Simulation summary

When neutral antisite Sc on the In sublattice (10-fold site) in hexagonal In4Co2Sc3 (space group P-6, no. 174) (27-atom cell) is calculated with r2SCAN, the density of states within about 0.4 eV of the Fermi level is 0.509 states/eV per atom, the spin polarisation near the Fermi level is -8.71 %, the net spin moment of the cell is 1.595 μB and the largest spin moment on one atom is 1.070 μB.
We ran PBEsol on a neutral vacancy on the Al sublattice (next to 5 Ag, 3 Al and 4 Cu) in orthorhombic Al4CuAg2 (space group Imm2, no. 44) (35-atom cell) and found that its density of states within about 0.4 eV of the Fermi level is 0.336 states/eV per atom.
We ran AM05 on a neutral vacancy on the Ba sublattice (3-fold site) in triclinic In4Ba9 (space group P-1, no. 2) (26-atom cell) and found that its density of states within about 0.4 eV of the Fermi level is 1.099 states/eV per atom.
We ran r²SCAN+rVV10 on neutral antisite As on the Rh sublattice (4-fold site) in hexagonal Rh6MnSiAs3 (space group P-6m2, no. 187) (33-atom cell) and found that its density of states within about 0.4 eV of the Fermi level is 0.451 states/eV per atom, its spin polarisation near the Fermi level is -6.41 %, its net spin moment of the cell is 13.66 μB and its largest spin moment on one atom is 4.483 μB.
When hexagonal GaZnTa4C2 (space group P-6m2, no. 187) is calculated with LDA, the density of states within about 0.4 eV of the Fermi level is 0.373 states/eV per atom.
When monoclinic Ag5Zr (space group C2/m, no. 12) is calculated with r2SCAN, the density of states within about 0.4 eV of the Fermi level is 0.428 states/eV per atom.
When trigonal ZnAg7Au3 (space group P3, no. 143) is calculated with LDA (remark: doubtful), the density of states within about 0.4 eV of the Fermi level is 0.244 states/eV per atom.
When a neutral Sn-on-Pt antisite (site 2 of 3) in SnPt3S4Se4 (space group P3m1) (36-atom cell) is calculated with rVV10, the density of states within about 0.4 eV of the Fermi level is 0.169 states/eV per atom.